Calculated properties

| Compound | Symmetry | System | Theory | Remark | Result |
|---|---|---|---|---|---|
| GaAlN2 | P3m1, #156 | -1% uniaxial strain along [1-100] | MACE-MPA-0 (machine-learned potential) | - | lowest zone-center optical phonon frequency (negative if imaginary) 172.5 cm^-1 |
| ScTaO4 | I41/a | - | PBE | - | lowest zone-center optical phonon frequency (negative if imaginary) 66.90 cm^-1; direction-averaged optical dielectric constant 5.344; n_avg (long-wavelength limit, mean over directions) 2.312; linear birefringence (e-ray index minus o-ray index) -0.120 |
| CdMgZn2Se4 | P-42m, #111 | - | PBE | - | lowest zone-center optical phonon frequency (negative if imaginary) 55.19 cm^-1 |
| AgLiO | P4/mmm, #123 | - | PBE | - | lowest zone-center optical phonon frequency (negative if imaginary) 70.06 cm^-1 |
| Sn4SSe3 | P4/mmm, #123 | - | PBEsol | - | lowest zone-center optical phonon frequency (negative if imaginary) -39.98 cm^-1 |
| RuCoNi2Si8 | Cmmm | - | PET-OMat-S (machine-learned potential) | - | lowest zone-center optical phonon frequency (negative if imaginary) 85.41 cm^-1 |
| RbLiPb2Cl6 | P4/mmm | - | PET-MAD-S 1.6 (machine-learned potential) | - | lowest zone-center optical phonon frequency (negative if imaginary) -165.1 cm^-1 |
| Al2NP | P3m1, #156 | +2% biaxial strain in the (0001) plane | PBEsol | - | lowest zone-center optical phonon frequency (negative if imaginary) 146.4 cm^-1 |
| Cs6OI4 | R-3c, #167 | - | PBE | - | lowest zone-center optical phonon frequency (negative if imaginary) 14.84 cm^-1 |
| K2Ge2Se5 | C2/c, #15 | - | PET-OMat-S (machine-learned potential) | doubtful: it relaxed to a cell whose proportions differ from the given one's by over 8% | lowest zone-center optical phonon frequency (negative if imaginary) 21.92 cm^-1 |
| rutile SnO2 | - | +3% uniaxial strain along [001], other dimensions held | MACE-MPA-0 (machine-learned potential) | - | lowest zone-center optical phonon frequency (negative if imaginary) 129.4 cm^-1 |
| Cu2SeTe | P-6m2, #187 | - | PBE | - | lowest zone-center optical phonon frequency (negative if imaginary) 78.32 cm^-1 |
| ZrSn3O6 | P4/mmm, #123 | - | PBEsol | - | lowest zone-center optical phonon frequency (negative if imaginary) -178.3 cm^-1 |
| HfSiO4 | P-4m2, #115 | - | PBE | - | lowest zone-center optical phonon frequency (negative if imaginary) -44.22 cm^-1 |
| HfGeSi2O8 | I-4m2 | - | SevenNet-l3i5 (machine-learned potential) | - | lowest zone-center optical phonon frequency (negative if imaginary) -113.8 cm^-1 |
| MgHgS2 | R3m, #160 | -1.6% uniaxial strain along [11-20] | PET-MAD-S 1.6 (machine-learned potential) | - | lowest zone-center optical phonon frequency (negative if imaginary) 45.49 cm^-1 |
| In7N4P3 | R3m, #160 | - | PET-MAD-S 1.6 (machine-learned potential) | - | lowest zone-center optical phonon frequency (negative if imaginary) 31.00 cm^-1 |
| HgZnTe2 | P3m1 | - | PBEsol | - | lowest zone-center optical phonon frequency (negative if imaginary) 24.05 cm^-1 |
| Li2O | Fm-3m | +2% biaxial strain in the (111) plane | rigid-ion Morse (force field) | - | lowest zone-center optical phonon frequency (negative if imaginary) 452.0 cm^-1 |
| Sr2ZnN2 | I4/mmm, #139 | -1% biaxial strain in the (001) plane | PET-MAD-S 1.6 (machine-learned potential) | - | lowest zone-center optical phonon frequency (negative if imaginary) 118.0 cm^-1 |
| CuInC2O6 | R-3, #148 | - | SevenNet-l3i5 (machine-learned potential) | - | lowest zone-center optical phonon frequency (negative if imaginary) 71.92 cm^-1 |
| C | R-3m, #166 | +1.6% biaxial strain in the (0001) plane, other dimensions held | rev-vdW-DF2 | - | lowest zone-center optical phonon frequency (negative if imaginary) 16.04 cm^-1 |
| W4BTe | I-4m2, #119 | - | PET-MAD-S 1.6 (machine-learned potential) | - | lowest zone-center optical phonon frequency (negative if imaginary) -75.37 cm^-1 |
| Cs5RbCl6 | P2/m, #10 | - | PBE | - | lowest zone-center optical phonon frequency (negative if imaginary) 25.03 cm^-1 |